First-principles data

Formula; Space group; System; Theory; Remark; Migration barrier E_m (ε_biaxial = -2%, (001) plane) [eV]
wurtzite GaN; P63mc; K migration by the interstitial mechanism, path: the lowest for long-range travel within one plane, charge +1; DFT (r2SCAN); "a rival form or path lies close; it may have changed its form; not checked against measurements"; 0.844